First-principles data

Rb2Sb3Te6 [C2/m] was studied in r2SCAN+rVV10, where its ρ equals 5.11 g/cm3, its energy relative to competing phases equals 36 meV/atom, its cohesive energy equals 2.72 eV/atom and its N(E_F) equals 0.48 per eV per atom.

Fe5Ni2 [I4/mmm] was studied in r²SCAN, where its ρ equals 8.21 g/cm3, its energy relative to competing phases equals 46 meV/atom, its cohesive energy equals 4.69 eV/atom and its N(E_F) equals 0.83 per eV per atom.